Q: What does r²SCAN+rVV10 give for manganese vanadium telluride (Mn₃VTe₈) in R-3m, No. 166?
A: The absolute value of the spin moment μS at the Mn site (SOC included) is 3.61 μ_B, the absolute value of the spin moment μS at the V site (SOC included) is 1.87 μ_B, the absolute value of the spin moment μS at the Te site (SOC included) is 0.18 μ_B and the net spin moment with SOC is 11.12 μB per formula unit.